Calculated properties

1. La1 Mg2 Si2 (space group P4/mmm, no. 123), Si_Mg^{0}, vs. pure elements, 40 atoms/cell: MS1 (remark: doubtful: it includes the strain energy of another functional's geometry) E_form 1.45 eV